Computed values

| Formula | Symmetry | System | Method | Electronic density of states near the Fermi level (within about 0.4 eV) [states/eV per atom] |
|---|---|---|---|---|
| TiS | P-6m2 | V substituting for Ti, 1 in 18 | HSE06 | 0.170 |
| Nb3W | R-3m | neutral Nb vacancy, 32-atom cell | r2SCAN | 1.019 |
| Sc-Ta-Ru-Ir compound ScTaRuIr | F-43m, cubic | neutral Sc vacancy, 32-atom cell | optB88-vdW | 0.780 |
| Zr-Ni-In compound ZrNi4In | F-43m, cubic | Pd-for-Ni substitution, 1 in 16 | PBEsol | 0.825 |